Q: What does DFT-PBE give for MnRhAs (P-62m)?
A: The calculated density is 8.72 g/cm3, the energy relative to competing phases is 16 meV/atom, the atomization energy per atom is 4.52 eV/atom and the DOS(E$_F$) is 0.52 per eV per atom.

Q: What does r2SCAN+rVV10 give for AlSbO$_3$ (Pcca)?
A: The formation energy is -2.33 eV/atom.

Task: estimate the DFT-r2SCAN result for CoAsTe (Pmn2$_1$).
Answer: calculated band gap E$_g$ 0.00 eV

Task: estimate the PBE+U result for iron(II,III) oxide (Imma).
Answer: highest magnetic moment on any atom 3.87 μB, magnetization 0.60 T and FM stabilisation energy against the most favourable competing order -242 meV per magnetic atom
In the lab, Fe3O4 (Fd-3m) shows an ordered moment of 3.82 μB (single crystal, for Fe, 298 K, A (tetrahedral) site, 1.2% Ti, room temperature uncertain) and a saturation magnetisation of 0.603 T (bulk value).

Q: What does DFT-r2SCAN give for Co$_3$Mn$_2$VAs$_3$ (C222$_1$)?
A: The calculated density is 7.39 g/cm3, the energy relative to competing phases is 27 meV/atom, the atomization energy per atom is 4.12 eV/atom and the DOS(E$_F$) is 0.33 per eV per atom.

Q: What does DFT-PBE give for α-divanadium carbide?
A: The formation energy is -0.49 eV/atom.
Measurements on V2C (phase not stated) find a formation enthalpy of -0.50881 eV/atom (298 K).

Q: What does DFT-PBE give for Cu$_2$LaO$_4$ (I4$_1$/a)?
A: The net spin moment is 0.00 Bohr magnetons per atom.

Q: What does DFT-HSE06 give for AuCuCs$_2$Cl$_6$ (I4/mmm)?
A: The calculated band gap E$_g$ is 1.57 eV.